Computed values

[HSE06] baddeleyite-type hafnium oxide, Mg_Hf–C_O pair, global-minimum configuration found for each charge state (remark: not checked against measurements): transition level above valence band (+2/+1) = 3.46 eV, pressure coefficient of the transition level's height above the valence band (+2/+1) = -16 meV/GPa, pressure coefficient of the transition level's depth below the conduction band (+2/+1) = 17 meV/GPa